Computed values

PBEsol run on K₂TeCl₄I₂ [I4/mmm, #139] finished: 50th-percentile optical transition energy = 4.459 eV
PBEsol run on Ba₂Y₂AgAuTe₆ [Amm2, #38] finished: electron effective mass m* = 0.78 m₀
r2SCAN+SOC run on YPtCuGa₂ [P4/nmm, #129], Au_Pt defect, 1 in every 6 substituted (remark: doubtful: it includes the strain energy of another functional's geometry) finished: substitution energy E_sub = 0.81 eV
SevenNet-0 (machine-learned potential) run on Na₃CoO₂ [P4₂/mnm, #136], (100) slab, 4.6 Å slab finished: E_surf = 0.38 J m-2